Compound & Case & Method & Remark & log10 of the ratio of the uptake rate on Cu(111) to that on HfO₂ at 150 °C & log10 of the ratio of the uptake rate on Cu(111) to that on HfO₂ at 250 °C \\
\hline
clean Cu(111) vs. amorphous HfO₂ with 6.7 OH/nm² & initial uptake of (cyclopentadienyl)tris(dimethylamido)hafnium after the inhibitor iodoethane (100 Pa; a layer with a one-molecule gap in each cell wherever it stays), precursor gas at 10 Pa & transition-state theory on optB88-vdW//r²SCAN+rVV10 (no better than guessing on published processes) & r2SCAN+rVV10 missed its lab check on sticking probabilities; first steps on ideal surfaces, not a film's selectivity; one patch of a glass that a learned potential made; this approach missed its lab check on selectivity & -0.1 & -0.5 \\